With r²SCAN, we obtain for CaAgInSi2 [I-4m2] a frequency of the lowest Γ-point optical mode (negative values denote imaginary frequencies) of -46.06 1/cm.
Calculations on elemental bromine [P2$_1$/c] with optB88-vdW yield a frequency of the lowest Γ-point optical mode (negative values denote imaginary frequencies) of -37.80 1/cm.
Calculations on intermetallic Ta$_3$W$_2$V [P4/mmm] with r²SCAN yield a frequency of the lowest Γ-point optical mode (negative values denote imaginary frequencies) of 64.02 1/cm.
With HSE, we obtain for the cobalt tantalum silicide Co$_2$TaSi$_2$ [I4/mmm] a frequency of the lowest Γ-point optical mode (negative values denote imaginary frequencies) of 128.8 1/cm.